Calculations on a C atom (in C4H12N2P; bonded to 3 H and N; one of 4 alike) of the adsorbed product of the step O-H* + P(NMe2)3 → O-P(NMe2)2* + HNMe2 on OH-terminated α-cristobalite SiO2(101) bearing 4.9 single Si–OH groups per square nanometer (adsorbed at a surface density of 0.61 × 10¹⁴ per cm²) with HSE06 ΔSCF on r2SCAN+rVV10 geometries (remark: its lab check passed, but had no case like this; the product may have lower forms) yield a C 1s binding energy (referenced to the vacuum level of the adsorbate-free surface, calibrated to one measured line) of 291.55 eV. Calculations on a C atom (in C4HF6; bonded to 2 F and C) of reacted hexafluorobutadiene (turned into C4HF6 (with H from the slab, on Hf and O)) on hydroxylated monoclinic HfO2(001), with 7.6 bridging OH per nm² (coverage 0.95 per nm²) with HSE06 ΔSCF on r2SCAN+rVV10 geometries (remark: its lab check passed, but had no case like this; other products may be lower; less sure, as electrons probably drifted into a level that the hole pulls down) yield a C 1s binding energy (referenced to the vacuum level of the adsorbate-free surface, calibrated to one measured line) of 295.63 eV.